DFT results

Compound & Case & Functional & Remark & Molecular adsorption energy (negative if bound) [eV] \\
\hline
amorphous Si3N4 with 4.3 NH2 and 4.3 NH per nm² & bis(cyclopentadienyl)dimethylhafnium adsorbed, 1.16 nm² cell & r²SCAN+rVV10 & not checked against measurements; one patch of a glass that a learned potential made; the slab has a lower form & -0.86 \\
bare Ru(0001) surface & dichlorobis(cyclopentadienyl)hafnium adsorbed on a full inhibitor layer of (dimethylamino)trimethylsilane (bound by SiMe3(NMe2) → SiC5H14N* + ½ H2; 1.9 per nm²), less one molecule per cell,, slab cell with a surface area of 1.57 nm² & rev-vdW-DF2//r²SCAN+rVV10 & not checked against measurements & -1.45 \\